* Al₃BP₄ (P4̄m2, tetragonal): r2SCAN density 2.466 g/cm³, mean distance to the nearest neighbour 2.252 Å, lattice constant a 3.672 Å, lattice constant c 10.77 Å, mean distance from the Al site to its 4 nearest neighbours 2.332 Å
* Li₂Ba₂ZrSeS₄ (C2/m, monoclinic): r2SCAN density 3.981 g/cm³, mean distance to the nearest neighbour 2.601 Å, lattice constant a 13.76 Å, lattice constant b 4.040 Å, lattice constant c 10.01 Å, β of the conventional cell 118.3 °
* ordered Mg₀.₂Hg₀.₈S (R3m, rhombohedral): r2SCAN density 6.467 g/cm³, mean distance to the nearest neighbour 2.531 Å, lattice constant a 4.159 Å, mean distance from the Hg site to its 4 nearest neighbours 2.560 Å
* MgCuZn2 (Cmmm): r2SCAN density 6.244 g/cm³, mean distance to the nearest neighbour 2.701 Å, lattice constant a 5.402 Å, lattice constant b 5.403 Å, lattice constant c 3.983 Å, mean distance from the Cu site to its 12 nearest neighbours 2.740 Å
* ScAlO₃ (R3c, rhombohedral): r2SCAN density 4.076 g/cm³, mean distance to the nearest neighbour 1.912 Å, lattice constant a 5.076 Å, lattice constant c 13.14 Å, mean distance from Sc to its 6 nearest neighbours 2.135 Å; vs lab value: ScAlO3 (perovskite, Pnma): density 4.28 g/cm³
* Mn3NiN (P-4m2): PBEsol density 7.578 g/cm³, mean distance to the nearest neighbour 2.004 Å, lattice constant a 3.743 Å, lattice constant c 7.431 Å, mean distance from the Ni site to its 12 nearest neighbours 2.641 Å
* ordered Ta₀.₂₅Nb₀.₇₅Ga (Cm, monoclinic): r2SCAN density 9.351 g/cm³, mean distance to the nearest neighbour 2.533 Å, lattice constant a 7.074 Å, lattice constant b 7.477 Å, lattice constant c 5.265 Å, β of the conventional cell 109.6 °
* Zr8Co2CuNi (P422): r2SCAN density 7.298 g/cm³, mean distance to the nearest neighbour 2.701 Å, lattice constant a 6.442 Å, lattice constant c 5.317 Å, mean distance from the Cu site to its 10 nearest neighbours 2.748 Å
* ordered Pb₂AsCl₀.₅Br₀.₅ (P2/m, monoclinic): r2SCAN density 7.518 g/cm³, mean distance to the nearest neighbour 3.039 Å, lattice constant a 7.540 Å, lattice constant b 4.353 Å, lattice constant c 7.779 Å, β of the conventional cell 108.8 °
* TaAl₃ (P6₃/mmc, hexagonal): r2SCAN density 6.890 g/cm³, mean distance to the nearest neighbour 2.775 Å, lattice constant a 5.579 Å, lattice constant c 4.683 Å, mean distance from the Ta site to its 12 nearest neighbours 2.819 Å; vs lab value: TaAl3 (I4/mmm): density 7.02 g/cm³ (given as specific gravity)
* SrZnSi₃ (I4mm, tetragonal): r2SCAN density 4.080 g/cm³, mean distance to the nearest neighbour 2.655 Å, lattice constant a 4.473 Å, lattice constant c 9.654 Å, mean distance from the Zn site to its 5 nearest neighbours 2.536 Å
* Nb₃Mo₂Co (P4/mmm, tetragonal): r2SCAN density 9.227 g/cm³, mean distance to the nearest neighbour 2.730 Å, lattice constant a 3.193 Å, lattice constant c 9.350 Å, mean distance from the Nb site to its first shell of neighbours 2.881 Å
* ordered Na₁.₅Li₀.₅O (P4̄m2, tetragonal): HSE06 density 2.362 g/cm³, mean distance to the nearest neighbour 2.295 Å, lattice constant a 3.773 Å, lattice constant c 5.331 Å, mean distance from the O site to its 8 nearest neighbours 2.311 Å
* Cs₃Cl₂Br (P3̄m1, trigonal): HSE06 density 3.341 g/cm³, mean distance to the nearest neighbour 3.553 Å, lattice constant a 5.047 Å, lattice constant c 12.38 Å, mean distance from the Cs site to its 6 nearest neighbours 3.571 Å
* BeAg₂SnTe₂Se₂ (C2, monoclinic): HSE06 density 5.728 g/cm³, mean distance to the nearest neighbour 2.457 Å, lattice constant a 8.761 Å, lattice constant b 11.43 Å, lattice constant c 6.092 Å, β of the conventional cell 134.0 °
* Y₂Si (I4/mcm, tetragonal): r2SCAN density 4.425 g/cm³, mean distance to the nearest neighbour 3.040 Å, lattice constant a 7.094 Å, lattice constant c 6.142 Å, mean distance from the Si site to its 10 nearest neighbours 3.046 Å
* ZrAsP (P4/nmm, tetragonal): PBEsol density 6.312 g/cm³, mean distance to the nearest neighbour 2.672 Å, lattice constant a 3.598 Å, lattice constant c 8.012 Å, mean distance from the Zr site to its 9 nearest neighbours 2.752 Å
* Au₄InSn₃ (Pmm2, orthorhombic): r2SCAN density 11.52 g/cm³, mean distance to the nearest neighbour 2.832 Å, lattice constant b 5.636 Å, mean distance from the In site to its 6 nearest neighbours 2.858 Å
* ZnRh₂In (Fm3̄m, cubic): r2SCAN density 10.76 g/cm³, mean distance to the nearest neighbour 2.685 Å, lattice constant a 6.200 Å, mean distance from the Zn site to its 8 nearest neighbours 2.685 Å
* Nb₂TiMo (F4̄3m, cubic): r2SCAN density 8.086 g/cm³, mean distance to the nearest neighbour 2.801 Å, lattice constant a 6.469 Å, mean distance from the Ti site to its 8 nearest neighbours 2.801 Å
* La₃ZrO (Pm3̄m, cubic): r2SCAN density 6.591 g/cm³, mean distance to the nearest neighbour 2.757 Å, lattice constant a 5.092 Å, mean distance from the Zr site to its 12 nearest neighbours 3.600 Å
* Cs₂ZnCl₃F₂ (Amm2, orthorhombic): r2SCAN density 3.611 g/cm³, mean distance to the nearest neighbour 2.394 Å, lattice constant a 4.282 Å, lattice constant b 9.469 Å, lattice constant c 10.79 Å, mean distance from F to its nearest neighbour 2.032 Å
* Sr₃Au₂Mg₂P₄ (P3̄m1, trigonal): r2SCAN density 5.393 g/cm³, mean distance to the nearest neighbour 2.730 Å, lattice constant a 4.327 Å, lattice constant c 15.75 Å, mean distance from the Au site to its 3 nearest neighbours 2.498 Å
* CuTaN₂ (I4₁/amd, tetragonal): r2SCAN density 10.31 g/cm³, mean distance to the nearest neighbour 2.081 Å, lattice constant a 4.011 Å, lattice constant c 10.91 Å, mean distance from the Cu site to its 6 nearest neighbours 2.333 Å